ZrSn₂S₆ (P3̄m1, no. 164); rev-vdW-DF2; lattice constant a: 3.676 Å; lattice constant c: 17.57 Å; density: 4.207 g/cm³; mean distance to the nearest neighbour: 2.585 Å
ScCo₄Si₂ (P4₂/mnm, no. 136); DFT (PBE); lattice constant a: 6.972 Å; lattice constant c: 3.592 Å
Zn2SnGeO6 (R3), -3% biaxial strain in the (0001) plane; DFT (PBE); lattice constant a: 5.066 Å; lattice constant c: 14.13 Å; density: 6.631 g/cm³; mean distance to the nearest neighbour: 1.942 Å; shortest distance from Zn to its first shell of neighbours: 1.973 Å; longest distance from Zn to its first shell of neighbours: 1.990 Å
Cd2Zn8S8TeSe (Pm), +1.5% uniaxial strain along [100]; DFT (PBEsol); lattice constant a: 6.876 Å; lattice constant b: 3.900 Å; lattice constant c: 16.24 Å; density: 4.663 g/cm³; mean distance to the nearest neighbour: 2.360 Å; shortest distance from S to its first shell of neighbours: 2.299 Å
SnSiO4 (Pmn21), -0.5% biaxial strain in the (001) plane; DFT (PBE); lattice constant a: 2.971 Å; lattice constant b: 9.139 Å; lattice constant c: 4.498 Å; density: 5.732 g/cm³; mean distance to the nearest neighbour: 1.873 Å; shortest distance from O to its first shell of neighbours: 1.785 Å
TiGeSiO₆ (P2, no. 3), -1.2% [001] uniaxial strain; r2SCAN meta-GGA; lattice constant a: 5.273 Å; lattice constant b: 5.967 Å; lattice constant c: 5.357 Å; density: 2.723 g/cm³; mean distance to the nearest neighbour: 1.675 Å; shortest distance from O to its first shell of neighbours: 1.613 Å
WSiC₂ (P3m1, no. 156); DFT (PBE); lattice constant a: 3.111 Å; lattice constant c: 5.621 Å; density: 8.314 g/cm³; mean distance to the nearest neighbour: 1.942 Å
MoReS₄ (Pm, no. 6), under biaxial strain of +2% in the (001) plane; PBE+D3(BJ); lattice constant a: 5.570 Å; lattice constant b: 3.177 Å; lattice constant c: 6.193 Å; density: 6.516 g/cm³; mean distance to the nearest neighbour: 2.389 Å; shortest distance from Mo to its first shell of neighbours: 2.400 Å
2H-aluminium phosphide; DFT (PBEsol); lattice constant a: 3.862 Å; lattice constant c: 6.340 Å; density: 2.351 g/cm³; mean distance to the nearest neighbour: 2.367 Å [experimental value: AlP (cubic, F-43m): density 2.4 g/cm³ (300 K)]
Cd₅S₃Se₂ (I4̄m2, no. 119); DFT (PBEsol); lattice constant a: 4.195 Å; lattice constant c: 29.57 Å; density: 5.209 g/cm³; mean distance to the nearest neighbour: 2.558 Å
Sm₂Fe₅Co₁₂C (C2/m, no. 12); DFT (PBE); lattice constant a: 9.531 Å; lattice constant b: 8.506 Å; lattice constant c: 6.331 Å; β of the conventional cell: 98.50 °
Cu₂NiSe₃ (P6̄m2, no. 187), at 3 GPa; DFT (PBE); lattice constant a: 3.949 Å; lattice constant c: 17.07 Å; density: 6.089 g/cm³; mean distance to the nearest neighbour: 2.339 Å; shortest distance from Se to its first shell of neighbours: 2.280 Å; longest distance from Se to its first shell of neighbours: 2.448 Å
Co3Pt2Ni3 (P-4m2), +2% biaxial strain in the (001) plane; DFT (PBEsol); lattice constant a: 3.684 Å; lattice constant c: 7.004 Å; density: 12.98 g/cm³; mean distance to the nearest neighbour: 2.535 Å; shortest distance from Co to its first shell of neighbours: 2.529 Å; longest distance from Co to its first shell of neighbours: 2.605 Å
Ni₂AuIn₂ (P3m1, no. 156); DFT (PBEsol); lattice constant a: 4.276 Å; lattice constant c: 5.220 Å; density: 10.93 g/cm³; mean distance to the nearest neighbour: 2.558 Å
SnSi₄Ge₅ (Cm, no. 8); DFT (PBEsol); lattice constant a: 13.22 Å; lattice constant b: 3.994 Å; lattice constant c: 9.776 Å; density: 4.388 g/cm³; mean distance to the nearest neighbour: 2.415 Å; β of the conventional cell: 119.4 °
HoNi₂Ge (Pnma, no. 62); DFT (PBE); lattice constant a: 7.086 Å; lattice constant b: 6.501 Å; lattice constant c: 5.476 Å